Calculated properties

Calculations on gaseous Sn(OH)3⁻ (singlet, anion of: trihydroxotin) with ωB97X-D3(BJ) yield a Sn-O distance (center to ligand) of 2.066 Å and a O-Sn-O angle of 92 degrees. Calculations on the aqueous species Si(NHSiH3)(OSiH3)(OH)–NHSiH3 (initial state, bond at the dash not yet attacked) with B3LYP-D4/C-PCM yield a Si-N distance (bond to the leaving group) of 1.708 Å. Calculations on Si(OEt)4 adsorbed on 4H-SiC(0001), with one H on each top Si atom (coverage 0.64 per nm², intact) with r2SCAN+rVV10 (remark: not checked against measurements) yield an adsorption energy (negative if bound) of -0.55 eV. Calculations on CHNH(a) → CH(a) + NH(a), HfN(100), Hf/N termination with rev-vdW-DF2 (remark: the program warned about an electronic state; a much lower path may exist) yield a C-N distance in the transition state (breaking bond) of 2.12 Å, a magnitude of the transition state's imaginary frequency (rigid slab) of 325 cm-1, a net Bader charge on the adsorbate in the transition state of -0.97 e and a zero-point correction to the forward barrier of -0.07 eV. With ωB97M-V//ωB97X-D3(BJ), we obtain for the gas-phase addition MoO2Br2 + HCHO → Mo(HCOO)(OH)Br2 a Eckart tunneling factor at the highest transition state (100 °C, singlet path) of 23, a Eckart tunneling factor at the highest transition state (200 °C, singlet path) of 4.3, a Eckart tunneling factor at the highest transition state (300 °C, singlet path) of 2.4 and a Eckart tunneling factor at the highest transition state (400 °C, singlet path) of 1.9. Calculations on the reaction aniline → NHPh* + H* (by N-H scission) on w-CoO(0001) with a bridging OH density of 5.7 × 10¹⁴ cm⁻² (Co native oxide model) (A = 1.40 nm², P = 10 Pa) with transition-state theory on rev-vdW-DF2//r2SCAN+rVV10 (remark: this method missed its lab check on sticking probabilities; a lower path may exist; includes a rearrangement of the surface; the product can fall back, so it assumes a further step that takes 1 s; this method nearly closes the oxide's gap; with estimated vibrations) yield a log10 of the net rate per site in s⁻¹, ignoring competing reactions (150 °C) of -5.4, a log10 of the net rate per site in s⁻¹, ignoring competing reactions (250 °C) of -5.3, a log10 of the net rate per site in s⁻¹, ignoring competing reactions (350 °C) of -6.7 and a log10 of the net rate per site in s⁻¹, ignoring competing reactions (450 °C) of -7.7. Calculations on the initial uptake of MoO2Br2 after the inhibitor acetylacetone (enol) (100 Pa; a full layer wherever it stays) on bare Mo(110) versus amorphous SiO2 with 4.1 OH per nm² (precursor at 10 Pa) with transition-state theory on r2SCAN+rVV10 (no better than guessing on published processes) (remark: this method missed its lab check on sticking probabilities; first steps on ideal surfaces, not a film's selectivity; one patch of a glass that a learned potential made; the limits are for a further step that takes 1 s or no time; the slab has a lower form; this approach missed its lab check on selectivity; uptake on Mo(110) is rough) yield a lower limit of log10 of the uptake rate on Mo(110) over that on SiO2 (250 °C) of -0.6, a lower limit of log10 of the uptake rate on Mo(110) over that on SiO2 (400 °C) of -3.0, a lower limit of log10 of the uptake rate on Mo(110) over that on SiO2 (550 °C) of -4.9, a upper limit of log10 of the uptake rate on Mo(110) over that on SiO2 (250 °C) of 1.9, a upper limit of log10 of the uptake rate on Mo(110) over that on SiO2 (400 °C) of 1.7 and a upper limit of log10 of the uptake rate on Mo(110) over that on SiO2 (550 °C) of 1.4. Calculations on an O atom (of a hydroxyl; neighbours In at 2.20 Å (which has 5 O), In at 2.21 Å (6 O), In at 2.38 Å (6 O); H at 1.009 Å; 1.01 Å from the defect) at interstitial H (charge +1; as a hydroxyl; nearest metals In at 2.6 Å, In at 2.6 Å, In at 2.8 Å, In at 2.9 Å and In at 3.1 Å) in amorphous oxide with a metal composition of In:Ga:Zn = 3:1:1 with LAK ΔSCF on r2SCAN geometries (remark: a learned potential made the glass; without the cell's charged background, about 0.2 eV higher per unit of positive charge) yield a core-level O 1s binding-energy shift (relative to its element's mean in the defect-free film) of 1.66 eV. Calculations on gaseous NiCl(NH2) (name: amidochloronickel) with PBE0-D3(BJ)//ωB97X-D3(BJ) (remark: the singlet is spin-contaminated, so the true gap is probably about twice this) yield an electronic energy of the singlet relative to the triplet of 0.48 eV. With r2SCAN-D4//ωB97X-D3(BJ), we obtain for the product-side complex on the gas-phase ligand-exchange pathway from Al(CH3)3 + Si2H6 to AlH(CH3)2 + CH3SiH2SiH3 (singlet spin state) (remark: not checked against measurements) an enthalpy at 298 K relative to the separated reactants of -22.9 kJ/mol. With RPBE//rev-vdW-DF2, we obtain for the decomposition of surface-bound CH3N(CH3)CH2CHN(CH3)CH3 to surface-bound CH3N(CH3)CH2CN(CH3)CH3 and hydrogen adatom on Ni(111) (remark: not checked against measurements) a reaction energy (each species adsorbed separately) of -0.16 eV. With binary-encounter-Bethe (BEB) theory on Hartree-Fock orbitals with an ωB97M-V threshold, we obtain for gaseous SiMe(NHMe) (name: methyl(methylamido)silicon) (remark: not checked against measurements) a total electron-impact ionization cross section at 10 eV of 0.549 Å², a total electron-impact ionization cross section at 12 eV of 1.26 Å², a total electron-impact ionization cross section at 15 eV of 2.44 Å², a total electron-impact ionization cross section at 20 eV of 5.00 Å², a total electron-impact ionization cross section at 30 eV of 8.58 Å² and a total electron-impact ionization cross section at 50 eV of 11.3 Å². With r2SCAN+rVV10 with PBEsol's Born charges and ε∞, we obtain for rutile TiO2 ((001) film clamped to the lattice of WO2, space group I-4, the ideal rutile cell's axes a ≤ b, single domain at 0 K and fixed strain) (remark: this method missed its lab check; undoped rutile TiO2 comes out much too soft) a permittivity between fields of ±1 MV/cm (normal to the film) of 73.4, a polarization induced by 1 MV/cm (normal to the film) of 6.41 μC/cm² and an energy density stored at 1 MV/cm (normal to the film) of 3.19 J/cm³. Calculations on interstitial-type O defect in an electrode/dielectric/electrode stack of TaN(001) and amorphous Al2O3 with 4.8 more O per square nanometre (3.3 Å deep in the electrode from interface 1, areal density 8.0×10¹³ cm⁻²) with LAK (remark: one site in one model; not checked against measurements) yield a formation energy at the electrode's Fermi level (against O2 molecules) of -1.46 eV. With optB88-vdW//rev-vdW-DF2, we obtain for ZnCl2(ads) → ZnCl(ads) + Cl(ads) on Rh(111) at a Zn precoverage of 11.9 nm⁻² (A = 1.01 nm²) (remark: the same calculation in rev-vdW-DF2 missed its lab check on clean surfaces' barriers; the surface itself rearranges) an energy of the transition state relative to the gas-phase reactant of -2.94 eV. Calculations on an isolated pair of neutral Tc and W atoms (lowest electronic state found, spin-unrestricted) with scalar-relativistic MP2 (remark: unlike r2SCAN's) yield a net number of unpaired spins (2 Å apart) of 5.